* AlYO$_{3}$ (#167): PBEsol computed band gap 4.98 eV
* GeHf$_{5}$N$_{8}$ (#6): PBE (remark: doubtful) effective mass of electrons 0.45 m_0
* AsSbSeTe2, sheet: MACE-MPA-0 (machine-learned potential) lowest optical phonon frequency at Γ (imaginary shown as negative) 47.93 cm-1
* MoWS$_{2}$Se$_{2}$ (#187), at 2 GPa: GFN1-xTB (tight binding) (remark: without LO-TO splitting) maximum zone-center phonon frequency (no LO-TO splitting) 403 cm-1
* cubic SrF$_{2}$, (110) in-plane biaxial strain of +1%: LDA lowest optical phonon frequency at Γ (imaginary shown as negative) 225.5 cm-1
* Heusler GaMnCo$_{2}$ (#225), +4.5% [110] uniaxial strain: PBEsol theoretical density 8.825 g/cm^3, mean nearest-neighbour distance 2.425 angstrom, shortest bond length from Co to its first coordination sphere 2.424 angstrom, longest Co–X distance (X = first-shell neighbor) 2.492 angstrom, strain averaged over the two transverse directions -1.131 %
* CoPdCaSb$_{2}$ (#115): optB88-vdW (remark: doubtful: it includes the strain energy of another functional's geometry) E$_{form}$ -0.36 eV per atom
* Au (#225): r2SCAN C$_{44}$ 26.56 GPa, polycrystalline Poisson's ratio ν (Hill average) 0.442, longitudinal sound speed in the polycrystalline material 3.116 km s⁻¹, polycrystalline shear wave velocity 1.004 km s⁻¹, Debye temperature from elastic constants 130.8 K [observed: C44 42 GPa (fcc), Poisson's ratio 0.44 (annealed), longitudinal speed of sound 3.281 km/s (298 K), transverse speed of sound 1.2 km/s (approximate), Debye temperature 170 K (fcc)]
* LuScO$_{3}$ (#167): r2SCAN lowest optical phonon frequency at Γ (imaginary shown as negative) -252.9 cm-1
* Ge$_{5}$Si$_{3}$ (#156), (0001) in-plane biaxial strain of +2.4%: GFN1-xTB (tight binding) computed min. direct gap 0.181 eV
* Ag2CuIn (P4/mmm): PBEsol bulk modulus B$_{0}$ 111 GPa
* HfSi4Ge5 (I-4m2): r2SCAN (remark: without LO-TO splitting) maximum zone-center phonon frequency (no LO-TO splitting) 396 cm-1
* CSi$_{2}$ (#156): PBE volume 13.0 Å³/atom
* In$_{4}$SeS$_{3}$ (#1), (001) in-plane biaxial strain of -1.5%: LDA computed min. direct gap 1.421 eV
* In2O3 (Pbcn), +4.5% shear strain between [010] and [100]: HSE06@PBE computed min. direct gap 2.139 eV [observed: unstrained In2O3 (bixbyite, Ia-3): optical gap 3.71 eV]
* WTe$_{2}$, isolated sheet: PBE (remark: without LO-TO splitting) maximum zone-center phonon frequency (no LO-TO splitting) 239 cm-1